First-principles data

- CoAg (P3m1), -1% biaxial strain in the (0001) plane: GGA-PBEsol mean density of states in a window of roughly ±0.2 eV centred on EF 0.530 states/eV per atom, Fermi velocity averaged over the Fermi surface 5.175 10⁵ m/s, spin polarization near EF -43.69 %, maximum spin magnetic moment on a single atom 1.768 μB, strain energy per atom 3.072 meV per atom, half-trace of the in-plane stress tensor (compression negative) -3.591 GPa
- bcc Mo: revPBE mean density of states in a window of roughly ±0.2 eV centred on EF 0.628 states/eV per atom, Fermi velocity averaged over the Fermi surface 7.770 10⁵ m/s, Hill shear modulus 116.5 GPa, isotropic Young's modulus in the Voigt–Reuss–Hill (VRH) scheme 303.0 GPa, elastic modulus C11 451.2 GPa, elastic modulus C12 153.8 GPa; vs measured: shear modulus = 116 GPa (bcc), Young's modulus = 324 GPa (bcc), C11 = 460 GPa (bcc, single crystal, 298 K), C12 = 176 GPa (single crystal, 293 K, ultrasonic)
- CaF2-type CoSi2, (001) in-plane biaxial strain of -3%: GGA-PBEsol mean density of states in a window of roughly ±0.2 eV centred on EF 0.342 states/eV per atom, Fermi velocity averaged over the Fermi surface 7.290 10⁵ m/s, strain energy per atom 17.02 meV per atom, half-trace of the in-plane stress tensor (compression negative) -7.035 GPa
- Li2NbSe2 (P-4m2), (001)-plane biaxial strain: +2.4%, cell clamped out of plane: GGA-PBEsol mean density of states in a window of roughly ±0.2 eV centred on EF 0.778 states/eV per atom, strain energy per atom 6.182 meV per atom, half-trace of the in-plane stress tensor (compression negative) 2.151 GPa
- ordered Ba0.5Sr0.5Si2 (P2/m): GGA-PBEsol mean density of states in a window of roughly ±0.2 eV centred on EF 0.280 states/eV per atom
- PtGe4STe4 (Cm): rVV10 (remark: doubtful) mean density of states in a window of roughly ±0.2 eV centred on EF 0.103 states/eV per atom
- Pt2NiCuAl4 (Amm2), +3% shear strain between [001] and [010]: GGA-PBE mean density of states in a window of roughly ±0.2 eV centred on EF 0.288 states/eV per atom, strain energy per atom 3.474 meV per atom, σ_shear 2.648 GPa
- Sc3AlB (Pm-3m), at 6 GPa: r²SCAN mean density of states in a window of roughly ±0.2 eV centred on EF 1.043 states/eV per atom
- FeCo2Ni (P4/mmm): r²SCAN mean density of states in a window of roughly ±0.2 eV centred on EF 0.727 states/eV per atom, Fermi velocity averaged over the Fermi surface 4.063 10⁵ m/s, spin polarization near EF -61.36 %, maximum spin magnetic moment on a single atom 2.974 μB
- WNbO4 (Cmmm): PW91 mean density of states in a window of roughly ±0.2 eV centred on EF 0.503 states/eV per atom
- B4NAsSb2 (R3m): r²SCAN mean density of states in a window of roughly ±0.2 eV centred on EF 0.083 states/eV per atom
- In2Al5 (C2/m), (100) in-plane biaxial strain of -1%: GGA-PBEsol mean density of states in a window of roughly ±0.2 eV centred on EF 0.406 states/eV per atom